Calculated properties

Formula, Case, Functional, Remark, "Average anion displacement during polarization switching, measured against the cations [angstrom]", Path-averaged Z* per anion [e]
wurtzite AlN doped with 16.7% In on the cation sites, "(0001) epitaxial film, biaxial strain of 0%, alloy modelled by one Al40In8N48 SQS, spatially uniform P reversal passing through hexagonal BN-like layers", r2SCAN+rVV10, -, 1.218, -2.97
wurtzite GaN doped with 16.7% Lu on the cation sites, "zero stress, single Ga40Lu8N48 SQS, homogeneous polarization switching via the nonpolar h-BN-like phase", r2SCAN+rVV10, -, 1.242, -2.99
polar Pca2₁ phase of Hf0.5Zr0.5O2 with 6.25 cat.% Al and compensating vacancies on 1.56% of O sites, "(111) film, +2% biaxial strain, Hf15Zr15Al2O63 SQS cell, homogeneous polarization switching via the tetragonal phase", r2SCAN+rVV10, the tetragonal structure is distorted, 0.396, -1.94
polar Pca2₁ phase of ZrO2 with 6.25 cat.% Y and compensating vacancies on 1.56% of O sites, "(111) film, +2% biaxial strain, Zr30Y2O63 SQS cell, homogeneous polarization switching via the tetragonal phase", r2SCAN+rVV10, the tetragonal structure is distorted, 0.473, -1.96